DFT results

near-interface oxygen vacancy in a-HfO2/a-InGa3Zn2O8, 1.7 Å into the amorphous InGa3Zn2O8 from interface 2, at a site bonded to 2 Ga + 1 In + 1 Zn by TASK (remark: one site in one model; shallow levels aren't counted; a nearby site is lower; a lower state of another sort isn't counted; includes a wider rearrangement of the stack; a lower structure may be missing) → energetically favored charge state with the Fermi level at the top of the valence band of amorphous InGa3Zn2O8 2 e, equilibrium charge state at EF = EC in a-InGa3Zn2O8 0.00 e
V_O–H complex near the a-Al2O3/a-InGa3Zn2O8 interface, 1.2 Å into the amorphous Al2O3 from interface 1 by hybrid DFT (HSE06) (remark: one site in one model; shallow levels aren't counted; the passivant doesn't stay bonded at the defect; includes a wider rearrangement of the stack; its depth differs with its charge) → energetically favored charge state with the Fermi level at the top of the valence band of amorphous InGa3Zn2O8 3 e, equilibrium charge state at EF = EC in a-InGa3Zn2O8 1 e